PET-OMat-S+D3(BJ) (machine-learned potential) gives disodium carbonate in C2/m (-1.5% (001) biaxial strain) an E(ε) − E(0) of 2.023 meV/atom and an average in-plane stress (tensile positive) of -1.903 GPa.